amorphous SiO2 with 4.1 OH per nm², gain peak (mostly the rock of CH3 bonded to N; the lower in wavenumber of 2 such) in the infrared difference spectrum (after less before, reacting groups only, field normal to the surface, 20 cm-1 line width) of the step O-H* + SiMe3(NMe2) → O-SiMe2(NMe2)* + CH4, 1.5 nm² cell; r²SCAN+rVV10 (remark: not checked against measurements; one small patch, and a learned potential made the glass; noisy force constants; the product may have lower forms); IR intensity gain per cell, expressed as a single line of equal peak height 31 km/mol
otherwise H-covered Si(110), gain peak (mostly the symmetric N-H stretch of NH2 bonded to Si) in the infrared difference spectrum (after less before, reacting groups only, field normal to the surface, 20 cm-1 line width) of the step NH3(g) → NH2* + H* (at two bonded surface atoms (bare Si and bare Si)), 1.3 nm² cell; r²SCAN+rVV10 (remark: not checked against measurements; this method's intensities are noisy on Si and Ge, and weak ones by twofold or more; the product may have lower forms); IR intensity gain per cell, expressed as a single line of equal peak height 1.7 km/mol